DFT results

Within HISS+SOC, La2CuGe (Fm-3m) is found to have a wavenumber of the lowest-lying optical phonon at the Brillouin zone centre (negative if imaginary) of 74.65 cm⁻¹.

Within DFT (PBEsol), tetragonal TiSiC2 (P-4m2, #115) (-1% strain applied along the [001] axis) is found to have a wavenumber of the lowest-lying optical phonon at the Brillouin zone centre (negative if imaginary) of 141.3 cm⁻¹.

BaGaAlSe4 (P4/nbm) (+1.5% biaxial strain in the (001) plane, other dimensions held) was studied in DFT (PBEsol), where its wavenumber of the lowest-lying optical phonon at the Brillouin zone centre (negative if imaginary) equals 34.01 cm⁻¹.

monoclinic Mg2CaI6 (C2/m, #12) was studied in r2SCAN+rVV10, where its wavenumber of the lowest-lying optical phonon at the Brillouin zone centre (negative if imaginary) equals 36.53 cm⁻¹.

Within PET-OMAD-S (machine-learned potential), La6Cu3Ni (Amm2) (+0.5% uniaxial strain along [010]) is found to have a wavenumber of the lowest-lying optical phonon at the Brillouin zone centre (negative if imaginary) of -33.36 cm⁻¹.

tetragonal BaSr5Mg2Ag4 (I4/mmm, #139) was studied in DFT (r2SCAN), where its wavenumber of the lowest-lying optical phonon at the Brillouin zone centre (negative if imaginary) equals 39.79 cm⁻¹.

rhombohedral AuCrO2 (R-3m, #166) was studied in DFT (r2SCAN) (remark: not the ground state), where its wavenumber of the lowest-lying optical phonon at the Brillouin zone centre (negative if imaginary) equals 115.1 cm⁻¹.

cubic ordered Ta0.5Nb0.5 (Fd-3m, #227) was studied in DFT-LDA, where its wavenumber of the lowest-lying optical phonon at the Brillouin zone centre (negative if imaginary) equals 149.6 cm⁻¹.

orthorhombic ordered Hf0.5Zr0.5O2 (Cmmm, #65) (+1.5% (100) biaxial strain) was studied in DFT (r2SCAN), where its wavenumber of the lowest-lying optical phonon at the Brillouin zone centre (negative if imaginary) equals 105.5 cm⁻¹, its average κ_L at 300 K equals 14.21 W/m-K and its direction-averaged lattice contribution to the thermal conductivity at 300 K with every element isotopically pure equals 14.31 W/m-K.

ScGa2AlN4 (Cmmm) (+3% biaxial strain in the (010) plane, other dimensions held) was studied in DFT (PBEsol) (remark: doubtful: two programs disagree under PBEsol), where its wavenumber of the lowest-lying optical phonon at the Brillouin zone centre (negative if imaginary) equals -80.42 cm⁻¹.

cubic RhIr7 (Fm-3m, #225) was studied in DFT (PBEsol), where its wavenumber of the lowest-lying optical phonon at the Brillouin zone centre (negative if imaginary) equals 112.9 cm⁻¹.

monoclinic Cu2CdSiSeTe3 (Cm, #8) (-3% strain applied along the [100] axis) was studied in HISS, where its wavenumber of the lowest-lying optical phonon at the Brillouin zone centre (negative if imaginary) equals 48.92 cm⁻¹.

Within rVV10, monoclinic SbNTe (P2_1/c, #14) (remark: doubtful: the result may have an error that comes from the set-up or the analysis) is found to have a wavenumber of the lowest-lying optical phonon at the Brillouin zone centre (negative if imaginary) of -38.71 cm⁻¹.

Within DFT-LDA, davemaoite (CaSiO3) (Pm-3m, #221) is found to have a wavenumber of the lowest-lying optical phonon at the Brillouin zone centre (negative if imaginary) of 225.3 cm⁻¹, a mean clamped-ion dielectric constant of 3.818, an isotropically averaged refractive index n(λ → ∞) of 1.954 and a birefringence Δn (n_e − n_o) of 0.000. Experiment gives CaSiO3 (phase not stated) a refractive index of 1.62. Experiment gives CaSiO3 (wollastonite, P-1) a size of the birefringence of 0.014 (single crystal, at 589 nm).

rhombohedral Mo2N (R-3m, #166) was studied in DFT (PBEsol), where its wavenumber of the lowest-lying optical phonon at the Brillouin zone centre (negative if imaginary) equals 140.4 cm⁻¹, its ρ_ph(300 K) in the ab plane equals 25.54 μΩ cm, its ρ_ph(300 K) along c equals 39.54 μΩ cm, its e-ph coupling constant equals 0.639 and its mean free path of electrons at 300 K equals 3.629 nm.

HfTa3Cr8 (P-4m2) was studied in DFT (r2SCAN), where its wavenumber of the lowest-lying optical phonon at the Brillouin zone centre (negative if imaginary) equals 112.1 cm⁻¹.

trigonal RbLiZnF6 (P312, #149) (+1.5% strain applied along the [0001] axis) was studied in DFT (r2SCAN), where its wavenumber of the lowest-lying optical phonon at the Brillouin zone centre (negative if imaginary) equals 65.12 cm⁻¹.

Within GFN1-xTB (tight binding), rhombohedral graphite (C) (R-3m, #166) is found to have a wavenumber of the lowest-lying optical phonon at the Brillouin zone centre (negative if imaginary) of 763.8 cm⁻¹.

rhombohedral ScTiP2 (R-3m, #166) (at 5 GPa) was studied in hybrid DFT (HSE06), where its wavenumber of the lowest-lying optical phonon at the Brillouin zone centre (negative if imaginary) equals 220.2 cm⁻¹.

tetragonal Sc4SbS4 (I4/m, #87) was studied in SevenNet-0 (machine-learned potential), where its wavenumber of the lowest-lying optical phonon at the Brillouin zone centre (negative if imaginary) equals 70.83 cm⁻¹.

Within DFT (PBEsol), tetragonal CuAlSnS4 (I-4, #82) is found to have a wavenumber of the lowest-lying optical phonon at the Brillouin zone centre (negative if imaginary) of 83.81 cm⁻¹.

Within DFT (r2SCAN), monoclinic Na2AcLaSe4 (P2/m, #10) is found to have a wavenumber of the lowest-lying optical phonon at the Brillouin zone centre (negative if imaginary) of 47.48 cm⁻¹, a mean clamped-ion dielectric constant of 5.130 and an isotropically averaged refractive index n(λ → ∞) of 2.265.

orthorhombic AuSn2 (Pnnm, #58) was studied in DFT (PBEsol), where its wavenumber of the lowest-lying optical phonon at the Brillouin zone centre (negative if imaginary) equals 45.94 cm⁻¹.

rhombohedral Zn2SnGeO6 (R3, #146) was studied in hybrid DFT (HSE06), where its wavenumber of the lowest-lying optical phonon at the Brillouin zone centre (negative if imaginary) equals 115.5 cm⁻¹.